Q: What does DFT (r2SCAN) give for LaGaSi2 (P-3m1)?
A: The 4p-projected electron count per Ga site in the occupied bands is 1.9, the occupied Ga 4p band center relative to the Fermi level is -4.47 eV, the 3p-projected electron count per Si site in the occupied bands is 2.8 and the occupied Si 3p band center relative to the Fermi level is -3.43 eV.

Q: What does r2SCAN+rVV10 give for C$_{14}$H$_{13}$N$_3$O$_3$ (Cc)?
A: The 2p-projected electron count per C site in the occupied bands is 2.6, the carbon 2p band centre (filled states only, valence band top at zero) is -5.65 eV, the 1s-projected electron count per H site in the occupied bands is 0.6, the hydrogen 1s band centre (filled states only, valence band top at zero) is -6.57 eV, the 2p-projected electron count per O site in the occupied bands is 4.5 and the oxygen 2p band centre (filled states only, valence band top at zero) is -4.54 eV.

Q: What does DFT (r2SCAN) give for MoTe$_2$O$_7$ (P2$_1$/c)?
A: The 2p-projected electron count per O site in the occupied bands is 4.9 and the oxygen 2p band centre (filled states only, valence band top at zero) is -2.59 eV.

Task: estimate the r2SCAN+U result for CsNiPdF$_5$ (Imma).
Answer: 5p-projected electron count per Cs site in the occupied bands 6.0, cesium 5p band centre (filled states only, valence band top at zero) -7.12 eV, 3d-projected electron count per Ni site in the occupied bands 8.1, nickel 3d band centre (filled states only, valence band top at zero) -3.35 eV, 4d-projected electron count per Pd site in the occupied bands 8.4 and palladium 4d band centre (filled states only, valence band top at zero) -2.17 eV

Q: What does r2SCAN+rVV10 give for BaCu$_2$SnSe$_4$ (Ama2)?
A: The 5p-projected electron count per Sn site in the occupied bands is 2.1, the 4p-projected electron count per Se site in the occupied bands is 4.9 and the selenium 4p band centre (filled states only, valence band top at zero) is -3.19 eV.

Q: What does DFT (r2SCAN) give for Sr$_6$CaSn(BO$_3$)$_6$ (R$\bar{3}$)?
A: The 5s-projected electron count per Sn site in the occupied bands is 0.6, the tin 5s band centre (filled states only, valence band top at zero) is -7.65 eV, the 5p-projected electron count per Sn site in the occupied bands is 1.0, the tin 5p band centre (filled states only, valence band top at zero) is -5.16 eV, the 2p-projected electron count per B site in the occupied bands is 1.1 and the boron 2p band centre (filled states only, valence band top at zero) is -3.96 eV.

Task: estimate the DFT (r2SCAN) result for YHfRh$_2$ (P4/mmm).
Answer: 4d-projected electron count per Y site in the occupied bands 2.0, occupied Y 4d band center relative to the Fermi level -2.64 eV, 5d-projected electron count per Hf site in the occupied bands 2.8, occupied Hf 5d band center relative to the Fermi level -3.32 eV, 4d-projected electron count per Rh site in the occupied bands 8.4 and occupied Rh 4d band center relative to the Fermi level -3.02 eV

Q: What does DFT (r2SCAN) give for orthorhombic EuF$_3$?
A: The 5d-projected electron count per Eu site in the occupied bands is 0.9, the europium 5d band centre (filled states only, valence band top at zero) is -3.37 eV, the 4f-projected electron count per Eu site in the occupied bands is 6.1, the europium 4f band centre (filled states only, valence band top at zero) is -0.68 eV, the 2p-projected electron count per F site in the occupied bands is 5.5 and the fluorine 2p band centre (filled states only, valence band top at zero) is -2.49 eV.

Task: estimate the DFT (r2SCAN) result for K$_2$Mg$_2$Ge$_2$O$_7$ (P$\bar{3}$1m).
Answer: 2p-projected electron count per O site in the occupied bands 5.2 and oxygen 2p band centre (filled states only, valence band top at zero) -1.76 eV

Q: What does r2SCAN+rVV10 give for AgBiBr$_4$ (P2/m)?
A: The 4d-projected electron count per Ag site in the occupied bands is 9.9, the silver 4d band centre (filled states only, valence band top at zero) is -2.14 eV, the 6s-projected electron count per Bi site in the occupied bands is 2.0, the bismuth 6s band centre (filled states only, valence band top at zero) is -10.39 eV, the 6p-projected electron count per Bi site in the occupied bands is 2.0 and the 4p-projected electron count per Br site in the occupied bands is 5.4.

Task: estimate the r2SCAN+U result for CoMnWO6 (P-31c).
Answer: 3d-projected electron count per Co site in the occupied bands 7.1, cobalt 3d band centre (filled states only, valence band top at zero) -2.55 eV, 3d-projected electron count per Mn site in the occupied bands 4.8, manganese 3d band centre (filled states only, valence band top at zero) -4.27 eV, 5d-projected electron count per W site in the occupied bands 2.9 and tungsten 5d band centre (filled states only, valence band top at zero) -4.97 eV

Q: What does r2SCAN+rVV10 give for BaSrMgP$_2$ (Cmc2$_1$)?
A: The 5p-projected electron count per Ba site in the occupied bands is 6.0, the barium 5p band centre (filled states only, valence band top at zero) is -12.85 eV, the 3p-projected electron count per P site in the occupied bands is 5.0 and the phosphorus 3p band centre (filled states only, valence band top at zero) is -1.29 eV.

Q: What does DFT (r2SCAN) give for Sr(OH)$_2$ (Pnma)?
A: The 2p-projected electron count per O site in the occupied bands is 5.2, the oxygen 2p band centre (filled states only, valence band top at zero) is -1.56 eV, the 1s-projected electron count per H site in the occupied bands is 0.3 and the hydrogen 1s band centre (filled states only, valence band top at zero) is -4.45 eV.

Q: What does r2SCAN+U give for Rb2Np3O8(TeO3)2 (P-1)?
A: The 5s-projected electron count per Te site in the occupied bands is 1.3, the tellurium 5s band centre (filled states only, valence band top at zero) is -8.13 eV, the 5p-projected electron count per Te site in the occupied bands is 1.9, the tellurium 5p band centre (filled states only, valence band top at zero) is -4.11 eV, the 2p-projected electron count per O site in the occupied bands is 4.6 and the oxygen 2p band centre (filled states only, valence band top at zero) is -2.42 eV.

Q: What does r2SCAN+U give for Rb2Mn3O4 (C2/c)?
A: The 4p-projected electron count per Rb site in the occupied bands is 5.9, the rubidium 4p band centre (filled states only, valence band top at zero) is -11.44 eV, the 3d-projected electron count per Mn site in the occupied bands is 5.2, the manganese 3d band centre (filled states only, valence band top at zero) is -2.83 eV, the 2p-projected electron count per O site in the occupied bands is 5.3 and the oxygen 2p band centre (filled states only, valence band top at zero) is -3.25 eV.

Q: What does DFT (r2SCAN) give for Ba2Ag5Sn3 (Ibam)?
A: The 5p-projected electron count per Ba site in the occupied bands is 6.0, the occupied Ba 5p band center relative to the Fermi level is -13.70 eV, the 4d-projected electron count per Ag site in the occupied bands is 9.8, the occupied Ag 4d band center relative to the Fermi level is -4.85 eV, the 5s-projected electron count per Sn site in the occupied bands is 1.7 and the occupied Sn 5s band center relative to the Fermi level is -7.20 eV.